First-principles data

Co2Te3O8 (C2/c)
functional: r²SCAN+U
shear modulus: 29 GPa
Young's modulus (Y): 74 GPa